DFT results

derived from a search for surface states (r2SCAN) gives Be2Ga5P5Se2 [Imm2] a bulk bandgap retention at the surface with a semilocal functional of 100 %. derived from a search for surface states (r2SCAN+rVV10) gives tetragonal magnesium germanium nitride [I-42d] (remark: may differ on a face or cut of like energy) a bulk bandgap retention at the surface with a semilocal functional of 76 %. derived from a search for surface states (r2SCAN+rVV10) gives trigonal AsMg9N3Sb2 [P-3m1] (remark: may differ on a face or cut of like energy) a bulk bandgap retention at the surface with a semilocal functional of 81 %. derived from a search for surface states (r2SCAN) gives trigonal Al2P2SZn [P3m1] a bulk bandgap retention at the surface with a semilocal functional of 83 %.